Calculated properties

BN (space group F-43m), Mg on B's site next to Mg on B's site, charge -1, spin 1/2, about C2v symmetry, nucleus: B with 4 N at 1.46 to 1.60 Å, 1.46 Å from the atom with the most spin, mean of 2 alike; HSE06 (remark: in a test radical the isotropic part was over 25% off the all-electron value); a_iso(¹¹B): -19.8 MHz; A_dip(¹¹B) (A∥ = A_iso + 2A_dip): 2.31 MHz
wurtzite AlN (space group P6₃mc), pair made of substitutional B on the Al site and substitutional C on the N site (B_Al–C_N), charge +2, spin 1/2, about Cs symmetry, nucleus: B with 2 N at 1.50 to 1.51 Å and 1 C at 1.54 Å, part of the defect, 1.54 Å from the atom with the most spin; HSE06 (remark: in a test radical the isotropic part was over 25% off the all-electron value); a_iso(¹¹B): -22.5 MHz; A_dip(¹¹B) (A∥ = A_iso + 2A_dip): 1.90 MHz
zinc-blende SiC, pair made of substitutional B on the C site and a C vacancy (B_C–V_C), 3C polytype, charge 0, spin 1/2, about Cs symmetry, nucleus: B with 4 Si at 1.92 to 1.97 Å, part of the defect, 4.62 Å from the atom with the most spin; HSE06 (remark: in a test radical the isotropic part was over 25% off the all-electron value); a_iso(¹¹B): -2.13 MHz; A_dip(¹¹B) (A∥ = A_iso + 2A_dip): 0.72 MHz